Calculated properties

compound & system & functional & remark & log10 of the uptake rate ratio of W(110) to AlN at 150 °C & log10 of the uptake rate ratio of W(110) to AlN at 250 °C & log10 of the uptake rate ratio of W(110) to AlN at 350 °C \\
\hline
bare W(110) versus AlN(0001), with NH2 on three in four of the top Al atoms and NH3 on the rest & initial uptake of tetrakis(dimethylamido)hafnium after the inhibitor 3-hexyne (100 Pa; a full layer wherever it stays), precursor at 10 Pa & transition-state theory on r²SCAN+rVV10 (no better than guessing on published processes) & this method missed its lab check on sticking probabilities; first steps on ideal surfaces, not a film's selectivity; this approach missed its lab check on selectivity; uptake on W(110) is rough & -13.8 & -11.7 & -10.2 \\